Calculated properties

Formula  Space group  Method  Formation energy [eV per atom]  expt.
Cu3TaTe4  P-43m  HSE06 hybrid DFT  -0.4  -
Ga3VO7  R3m  r2SCAN meta-GGA  -2.2  -
Tl2Zr3Se6  C2/m, no. 12  r2SCAN meta-GGA  -1.3  -
Y2MnAl3  R-3m, no. 166  r2SCAN meta-GGA  -0.5  -
Ti16Sn3MoO40  P1, no. 1  r2SCAN meta-GGA  -3.0  -
Ni5P  C2/m  r2SCAN meta-GGA  -0.2  -
Cu3SiO4  I-42m, no. 121  r2SCAN+U+rVV10  -1.5  -
Ba3GaN3  P63/m  r2SCANh  -0.7  -
Mg7CdZn24O32  P1, no. 1  r2SCANh  -1.9  -
Sr2LaGaO5  Pna21, no. 33  r2SCAN meta-GGA  -3.0  -
CuHg2GaSe4  I-42m, no. 121  r2SCAN+rVV10  -0.4  -
LuSc(BO3)2  R-3, no. 148  HSE06 hybrid DFT  -3.2  -
Ag2CdSnS4  I-4  HSE06 hybrid DFT  -0.5  Ag2CdSnS4 (phase not stated): formation enthalpy -383.3 kJ/mol (298 K)
PbBiSe2F  P4/nmm, no. 129  r2SCAN+rVV10  -1.1  -
Y4Ge3  I-43d, no. 220  r2SCAN meta-GGA  -1.0  -
Ca2Pt3Si  R-3m, no. 166  r2SCANh  -1.1  -